DFT results

With hybrid DFT (HSE06), we obtain for Cl on O's site next to N on O's site in monoclinic ZrO2 (P21/c) (charge +1, spin 1/2, on the O site with 3 Zr at a mean 2.09 Å and the O site with 3 Zr at a mean 2.09 Å, about C1 symmetry, nucleus: Cl with 3 Zr at 2.42 to 2.63 Å and 3 O at 2.65 to 2.71 Å, part of the defect, 2.8 Å from the atom with the most spin) (remark: this charge is never the stable one; the isotropic part lacks core polarization; in a test radical the isotropic part was over 25% off the all-electron value) a smallest-magnitude principal component of A(³⁵Cl) of -0.61 MHz, an intermediate-magnitude principal value of the ³⁵Cl hyperfine tensor of -1.00 MHz and a ³⁵Cl principal hyperfine coupling constant of largest magnitude of 1.05 MHz.